Computed values

Formula, Space group, Method, Remark, Energy of mixing from SrLaNaSSe2 and SrLaLiSSe2 in the Cmcm structure [meV/atom]
ordered SrLaNa₀.₅Li₀.₅SSe₂, Amm2, hybrid DFT (HSE06), doubtful: it includes the strain energy of another functional's geometry, 0.966